Simulation summary

Within r²SCAN+rVV10, a substitutional gallium impurity at the silicon site in MoSi in P2₁3 (x_Ga = 25%) (remark: doubtful: the average over energy may be far from the value at the Fermi level itself, and can even change the other way) is found to have a near-Fermi-level density of states (DOS, window half-width ≈ 0.4 eV) of 0.526 states/eV per atom.

Within GGA-PBE, a substitutional zinc impurity at the gold site in AuPd in R-3m (1/16 substitution) is found to have a near-Fermi-level density of states (DOS, window half-width ≈ 0.4 eV) of 0.563 states/eV per atom.